Calculated properties

* ordered Ta<sub>0.75</sub>Nb<sub>0.25</sub>C (Cmmm), -1% axial strain in the [010] direction: PBE longest distance from C to its first shell of neighbours 2.255 Å, mean transverse strain 0.142 %
* ordered Ta<sub>0.5</sub>Nb<sub>2.5</sub>CN<sub>2</sub> (C2/m), (010)-plane biaxial strain: +1.6%: r2SCAN longest distance from C to its first shell of neighbours 2.191 Å, strain normal to the (010) plane -1.167 %
* Zr2Ta3C5 (C2/m), +1.5% biaxial strain in the (001) plane: PBEsol longest distance from C to its first shell of neighbours 2.336 Å, strain normal to the (001) plane -0.759 %
* Si5C3Ge2 (Cm), +1.2% uniaxial strain along [001]: PBEsol longest distance from C to its first shell of neighbours 1.932 Å, mean transverse strain -0.280 %
* Ta<sub>3</sub>VC<sub>4</sub> (P2<sub>1</sub>/m), (001)-plane biaxial strain: +1%: PBEsol longest distance from C to its first shell of neighbours 2.258 Å, strain normal to the (001) plane -0.682 %
* Ti<sub>4</sub>VCrC<sub>4</sub> (C2/m), (001)-plane biaxial strain: -1.2%: LDA longest distance from C to its first shell of neighbours 2.059 Å, strain normal to the (001) plane 0.614 %
* Ta<sub>2</sub>CS (Amm2): PBEsol longest distance from C to its first shell of neighbours 2.302 Å
* lead(II) oxalate (P-1), (001)-plane biaxial strain: -1%: rev-vdW-DF2 longest distance from C to its first shell of neighbours 1.276 Å, strain normal to the (001) plane 1.223 %
* AgAlB4C4 (P2/m), -1% uniaxial strain along [001]: PBE longest distance from C to its first shell of neighbours 1.646 Å, mean transverse strain 0.221 %
* ordered Hf<sub>0.5</sub>Ti<sub>1.5</sub>CN (Pmm2), -3% axial strain in the [010] direction: PBEsol longest distance from C to its first shell of neighbours 2.211 Å, mean transverse strain 0.593 %
* Hf<sub>4</sub>CN<sub>3</sub> (C2/m), (001)-plane biaxial strain: -1.5%: PBE longest distance from C to its first shell of neighbours 2.260 Å, strain normal to the (001) plane 0.947 %
* CrTiCN (Cm), at a pressure of 4.5 GPa: PBEsol longest distance from C to its first shell of neighbours 2.101 Å, change in volume -1.552 %
* NbMoC<sub>2</sub> (Pmm2), (001)-plane biaxial strain: +1%: r2SCAN longest distance from C to its first shell of neighbours 2.276 Å, strain normal to the (001) plane -0.670 %
* Ti<sub>2</sub>Nb<sub>2</sub>CN<sub>3</sub> (Pmmm), +0.5% axial strain in the [010] direction: PBEsol longest distance from C to its first shell of neighbours 2.167 Å, mean transverse strain -0.076 %
* Nb<sub>4</sub>CP<sub>3</sub> (Pmmm), at a pressure of 10 GPa: PBEsol longest distance from C to its first shell of neighbours 2.413 Å, change in volume -4.607 %
* Zr<sub>2</sub>TiNbC<sub>2</sub>Si<sub>2</sub> (Pmm2), (010)-plane biaxial strain: +1.6%: r2SCAN longest distance from C to its first shell of neighbours 2.415 Å, strain normal to the (010) plane -0.564 %
* orthorhombic molybdenum hemicarbide, (001)-plane biaxial strain: +1%: LDA longest distance from C to its first shell of neighbours 2.110 Å, strain normal to the (001) plane -0.800 %
* GeSi<sub>6</sub>C (Pm), (010)-plane biaxial strain: +2%: PBEsol longest distance from C to its first shell of neighbours 2.117 Å, strain normal to the (010) plane -1.355 %
* Nb<sub>3</sub>VC<sub>2</sub>N<sub>2</sub> (Cm), -1% axial strain in the [001] direction: PBEsol longest distance from C to its first shell of neighbours 2.277 Å, mean transverse strain 0.317 %
* ordered Si<sub>1.5</sub>Ge<sub>0.5</sub>C (Imm2): PBEsol longest distance from C to its first shell of neighbours 1.929 Å
* GeSi3C4 (Pmm2), -1% biaxial strain in the (001) plane: r2SCAN+rVV10 longest distance from C to its first shell of neighbours 1.681 Å, strain normal to the (001) plane -0.137 %
* VTa<sub>2</sub>NbC<sub>4</sub> (Pmm2), -1.5% axial strain in the [100] direction: r2SCAN longest distance from C to its first shell of neighbours 2.241 Å, mean transverse strain 0.358 %
* SnSi3CGe3 (Cm), +1.2% uniaxial strain along [001]: PBE longest distance from C to its first shell of neighbours 1.927 Å, mean transverse strain -0.237 %
* WSiC<sub>2</sub> (Pmn2<sub>1</sub>), (010)-plane biaxial strain: +1.5%: PBEsol longest distance from C to its first shell of neighbours 2.106 Å, strain normal to the (010) plane -1.324 %
* GeSi<sub>3</sub>C<sub>3</sub>Sn (Pm), at a pressure of 2.5 GPa: LDA longest distance from C to its first shell of neighbours 1.937 Å, change in volume -1.608 %
* monoclinic Nb<sub>6</sub>C<sub>5</sub>, -2.4% axial strain in the [100] direction: PBE longest distance from C to its first shell of neighbours 2.278 Å, mean transverse strain 0.595 %
* Ge<sub>2</sub>CO<sub>6</sub> (C2), (001)-plane biaxial strain: -1.6%: PBEsol longest distance from C to its first shell of neighbours 1.396 Å, strain normal to the (001) plane 1.337 %
* carborundum (Imm2), (001)-plane biaxial strain: -3%: PBE longest distance from C to its first shell of neighbours 1.601 Å, strain normal to the (001) plane 1.704 %
* ordered Si<sub>3.5</sub>Ge<sub>1.5</sub>C<sub>2</sub> (Imm2): PBEsol longest distance from C to its first shell of neighbours 1.952 Å
* GeSiCSn (Pmm2), at 16 GPa: r2SCAN longest distance from C to its first shell of neighbours 1.847 Å, change in volume -11.64 %
* ordered Ta<sub>0.2</sub>Nb<sub>0.8</sub>C (C2/m), -3% axial strain in the [010] direction: PBEsol longest distance from C to its first shell of neighbours 2.248 Å, mean transverse strain 0.769 %
* BC<sub>2</sub>P (P222<sub>1</sub>), -1.2% axial strain in the [100] direction: PBE longest distance from C to its first shell of neighbours 1.836 Å, mean transverse strain 0.217 %